First-principles data

With PET-OMAD-S+D3(BJ) (machine-learned potential), we obtain for montroydite (HgO) (Pnma, orthorhombic) (remark: without LO-TO splitting) a highest zone-center phonon of 575 cm-1.

With DFT (PBEsol), we obtain for Cd2Zn3S2Se3 (R3m) (-2% biaxial strain in the (11-20) plane) a lowest optical phonon at the zone centre (negative if imaginary) of 27.20 cm⁻¹.

Calculations on ZrRuCu2 (P4/mmm) with DFT (PBEsol) yield a formation energy of -0.22 eV/atom.

Calculations on Ni<sub>2</sub>AuGa (P4/mmm, tetragonal) with HSE12s yield a lowest optical phonon at the zone centre (negative if imaginary) of 92.57 cm⁻¹.

Calculations on Ba<sub>3</sub>MgO<sub>4</sub> (Cmmm, orthorhombic) with MACE-MPA-0 (machine-learned potential) yield a bulk modulus of 56 GPa.

Calculations on SrIrSi (P4/nmm) with MS-B86bl yield a density of states within about 0.2 eV of the Fermi level of 0.514 states/eV per atom.

With DFT (PBEsol), we obtain for BeMg<sub>3</sub>Te<sub>4</sub> (P-43m, cubic) a static dielectric constant of 8.4.

With DFT (r2SCAN), we obtain for CsRb3Te2 (P-4m2) a density of 3.284 g/cm³, a mean distance to the nearest neighbour of 3.742 Å, a lattice constant a of 6.131 Å, a lattice constant c of 8.669 Å and a mean distance from the Te site to its 8 nearest neighbours of 3.755 Å.

Calculations on NaZn<sub>2</sub>AlS<sub>4</sub> (I-42m, tetragonal) with DFT (PBEsol) yield an electron effective mass of 0.22 m_e.

Calculations on BePbZn<sub>2</sub>S<sub>4</sub> (I-42m, tetragonal) with hybrid DFT (HSE06) yield a lowest optical phonon at the zone centre (negative if imaginary) of 67.72 cm⁻¹.

Calculations on TiPd<sub>3</sub>Si<sub>8</sub> (Pm-3m, cubic) (at the lattice parameters of NiPd<sub>3</sub>Si<sub>8</sub>) with MS-B86bl yield a density of states within about 0.4 eV of the Fermi level of 0.365 states/eV per atom.

With PET-OMat-S (machine-learned potential), we obtain for NiGeN<sub>2</sub> (P6<sub>3</sub>/mmc, hexagonal) a formation energy of 0.50 eV/atom.

With DFT (r2SCAN), we obtain for GaAl<sub>2</sub>As<sub>2</sub>Sb (P3m1, trigonal) a lattice constant a of 4.131 Å, a lattice constant c of 10.13 Å, a density of 4.385 g/cm³ and a mean distance to the nearest neighbour of 2.491 Å.

With PBEsol+D3(BJ), we obtain for CsLiTe (P4/nmm, tetragonal) a volume of 31.6 Å³/atom.

With DFT (r2SCAN), we obtain for NbO (Pm-3m, cubic) (biaxially strained by +2% in the (110) plane) (remark: without LO-TO splitting) a highest zone-center phonon of 477 cm-1.

With DFT (r2SCAN), we obtain for Mg<sub>2</sub>ZnN<sub>2</sub> (I4/mmm, tetragonal) (biaxially strained by -3.6% in the (100) plane) a lattice constant c of 11.72 Å, a density of 4.241 g/cm³, a mean distance to the nearest neighbour of 1.900 Å, a shortest distance from N to its first shell of neighbours of 1.790 Å, a longest distance from N to its first shell of neighbours of 1.790 Å and a strain normal to the (100) plane of 1.066 %.

With PET-OMat-S (machine-learned potential), we obtain for AuNi<sub>2</sub>Zn (I-4m2, tetragonal) a formation energy of -0.10 eV/atom.

Calculations on Hf<sub>2</sub>PdN (P6<sub>3</sub>/mmc, hexagonal) with hybrid DFT (HSE06) yield a calculated band gap of 0.00 eV.

With PET-OMAD-S (machine-learned potential), we obtain for GaAl<sub>2</sub>N<sub>3</sub> (P4/nmm, tetragonal) (at 20 GPa) a volume of 8.1 Å³/atom.

Calculations on SrMgCu<sub>2</sub>Si<sub>2</sub> (P-3m1, trigonal) with PET-OMat-S (machine-learned potential) yield a lowest optical phonon at the zone centre (negative if imaginary) of 96.73 cm⁻¹.

With DFT (PBEsol), we obtain for CaTiPt<sub>2</sub>Sn (I-4m2, tetragonal) a volume of 20.3 Å³/atom.

With DFT (PBEsol), we obtain for K<sub>2</sub>Ca<sub>2</sub>SbBi (P4mm, tetragonal) an elastic constant C13 of 13.87 GPa, an elastic constant C33 of 31.10 GPa, an elastic constant C44 of 6.41 GPa, a Poisson's ratio (Hill average) of 0.286, a longitudinal speed of sound in a polycrystal of 2.993 km/s and a transverse speed of sound in a polycrystal of 1.640 km/s.

With MS-PBEl, we obtain for Nb3Ir5 (Amm2) a density of states within about 0.2 eV of the Fermi level of 0.611 states/eV per atom.

With PBEsol+DMFT, we obtain for Ta<sub>10</sub>VMo (C2/m, monoclinic) a largest lasting moment of a d shell in the paramagnet of 0.612 μB, a largest instantaneous moment of a d shell of 1.951 μB and a mass enhancement of the quasiparticles of 1.097.